Simulation summary

r²SCAN+rVV10 gives the band of the Mo-N stretch of N bonded to two C and Mo (mixed with the skeletal bend at Mo bonded to four N; the higher in wavenumber of 2 such; one mode per cell) at the reacting site after the step N-H* + Mo(NtBu)2(NMe2)2 → N-Mo(NtBu)2(NMe2)* + HNMe2 on β-Si3N4(0001) with 6.0 NH2 and 6.0 NH per nm² (1.5 nm² cell) (remark: the product may have lower forms) a mean internuclear distance r of the bonds taking part in the stretch of 1.968 angstrom, a Cartesian interatomic force constant along the bond of 17.6 eV/Å² and a contribution of the assigned motion to the band of 19 %.
r2SCAN meta-GGA predicts that the P_O defect in O6Pb2TiZr in R3m (on the 9b site with 1 Zr + 1 Ti + 1 Pb neighbours at a mean 2.19 Å) has a nearest-neighbour P–O distance, charge state +7 of 1.54 angstrom and a phosphorus displacement from the lattice site in the +7 charge state of 1.08 angstrom.
HSE06 hybrid DFT gives an O vacancy with 2 N in place of 2 O beside it near the interface of monoclinic HfO2(001) on amorphous SiO2 (0.2 Å into the monoclinic HfO2 from interface 1) (remark: one site in one model; involves a charge at which two N have bonded as N2 or its anion; the defect moves or rebonds away from this site) a net spin moment of the cell at charge +3 of 1 μB and a largest atomic Hirshfeld spin population, on N, charge state +3 of 0.49 μB.
HSE06 hybrid DFT predicts that an O-decorated As vacancy near the Al2O3 interface on the Ga-terminated GaAs(001) surface (1.7 Å into the GaAs from interface 1, the upper cation-terminated (001) face of GaAs against Al2O3) (remark: one site in one model) has a net spin moment of the cell at charge +1 of 0.00 μB, a shortest bond length of the O atom, to Ga, charge state +1 of 1.832 angstrom and an atomic charge of O in the intrinsic atomic orbital basis, charge state +1 of -0.81 e.